Sc2IrCo [P4/mmm], neutral Sc vacancy, 32-atom cell / r²SCAN / mean outward shift of the defect site's first shell of neighbours: 0.031 Å / largest shift of a host atom: 0.106 Å
Mg2MnBr6 [#162] / r2SCAN+rVV10 / bulk modulus: 22 GPa
Li7TaO6 [R3], Re substituting for Ta, 1 in 4 / LDA / net spin moment of the cell: 2 μB / largest spin moment on one atom: 1.274 μB
Rh6BSn4 [#194], substitutional Ga impurity at the B site (GaB), 1 out of 4 / r²SCAN / lattice constant a: 5.614 Å / lattice constant c: 14.08 Å / mean distance from the doped site to its 6 nearest neighbours: 2.379 Å / change in volume per atom: 2.418 %
titanium orthosilicate [#216] / GGA-PBEsol / bulk modulus: 117 GPa
Ti7Al [Fm-3m], Ga substituting for Al, 1 in 4 / GGA-PBEsol / density of states within about 0.4 eV of the Fermi level: 1.461 states/eV per atom
ZrZn3(0001) surface [#194], 4.3 Å thick film / LDA (remark: doubtful) / density of states within about 0.2 eV of the Fermi level: 0.861 states/eV per atom
RuNi3Al4 [P4/mmm], Pt substituting for Ni (next to 8 Al and 6 Ni), 1 in 12 / r²SCAN / density of states within about 0.4 eV of the Fermi level: 0.402 states/eV per atom
vacancy-ordered double perovskite potassium hexachlorotitanate(IV), substitutional Sr impurity at the K site (SrK), 1 out of 8 / HSE12s / calculated widest gap near the Fermi level: 1.938 eV / net spin moment of the cell: 1 μB / largest spin moment on one atom: 0.225 μB
MgIrO4(001) surface [#14], 10.0 Å thick film / GGA-PBEsol / work function: 5.75 eV
Hf2TiSi2(101) surface [#127], 11.3 Å thick film / GGA-PBEsol / calculated band gap: 0.00 eV
Ga2AlN2P [#186] / HSE / density of states within about 0.4 eV of the Fermi level: 0.028 states/eV per atom
Fe2IrCo5 [#139], neutral Fe vacancy (VFe), 32-atom supercell, referenced to the pure elements / GGA-PBEsol / defect formation energy: 1.62 eV
ordered PbS0.5Te0.5(11-20) surface [#160], 12.8 Å thick film / GGA-PBEsol / surface energy: 0.30 J/m²
Ga6Al4As3NP6 [#5] / r²SCAN / mean electron mass: 0.39 electron masses
Cd3HgS4 [P-43m], Ga substituting for Hg, 1 in 4 / HSE / calculated widest gap near the Fermi level: 1.593 eV / calculated gap between filled and empty levels: 0.000 eV
Ba4TeI4 [C2/m] / r²SCAN / density of states within about 0.2 eV of the Fermi level: 0.435 states/eV per atom
AgSnSb [#216], neutral Sb vacancy (VSb), 24-atom supercell, referenced to the pure elements / r2SCAN+D3(BJ) (remark: doubtful: it includes the strain energy of another functional's geometry) / defect formation energy: 1.03 eV
AuCu2 [#139] / r²SCAN / lattice constant a: 3.084 Å / lattice constant c: 8.540 Å / density: 13.25 g/cm³ / mean distance to the nearest neighbour: 2.555 Å / shortest distance between two atoms: 2.503 Å
CdHg2Zn2Se5 [#160] / HISS / mean electron mass: 0.09 electron masses
Al2B2P3Sb [R3m], (11-20) surface, 9.1 Å film / HSE / electron affinity: 4.42 eV
Ca2Zn3 [Immm] / HSEsol / calculated band gap: 0.00 eV
Y2CS(11-20) surface [#194], 9.2 Å thick film / HSE / calculated smallest direct gap: 0.773 eV
CoNi2Zn(10-10) surface [#166], 5.8 Å thick film / LDA / work function: 4.67 eV